Computed values

| Formula | Symmetry | Functional | Electron MFP at 300 K [nm] |
|---|---|---|---|
| antiperovskite La3InN | No. 221 | phonons alone in PBEsol, at 300 K | 6.3 |
| rhombohedral Th2CN | No. 166 | phonons alone in PBEsol, at 300 K | 5.6 |
| CuZn3 | P63/mmc | phonons alone in PBEsol, at 300 K | 23.5 |
| hexagonal Re3Ni | No. 194 | phonons alone in PBEsol, at 300 K | 14.5 |